Computed values

| Formula | System | Functional | Remark | Result |
|---|---|---|---|---|
| a bilayer of MoSSe (S-Mo-Se from the bottom) on MoSSe (Se-Mo-S from the bottom) in AbA CbC stacking | sites lettered from the bottom, anions in capitals | rev-vdW-DF2 | not checked against measurements | interlayer shear mode of rigid layers 17.9 cm-1; interlayer breathing mode of rigid layers 30.8 cm-1 |
| methylated amorphous SiO2 with 2.8 × 10¹⁴ Si-CH3/cm² and 1.4 × 10¹⁴ OH/cm² (SiOCH model) | p-toluidine adsorbed, 1.45 nm² cell | r²SCAN+rVV10 | not checked against measurements; one patch of a glass that a learned potential made; the slab may have a lower form | molecular adsorption energy (negative if bound) -1.03 eV |
| H-decorated Σ5(001) twist GB in fcc-Cu | interstitial, 3.13 solute atoms per nm² | LAK + Landauer transport | the same calculation in r2SCAN missed its lab check on pure metals' clean boundaries; may not be converged | specific resistance added to the clean boundary's 0.078 fΩ m²; specific resistance 0.235 fΩ m²; mean electron reflection probability 20.6 %; Landauer conductance per area 0.8767 ×10¹⁵ S/m² |
| aqueous equilibrium [Au(H2O)2]⁺ + C2O4²⁻ ⇌ [Au(C2O4)(H2O)]⁻ + H2O | ligand, in any protonation state: oxalate | DLPNO-CCSD(T)/CBS//B3LYP-D4 plus ωB97M-V/SMD solvation with no outer waters | the same calculation in ωB97M-V/SMD missed its lab check; the method's mean absolute error on like measurements is 9.5 log units | log10 of the binding constant at 25 °C 12.1 |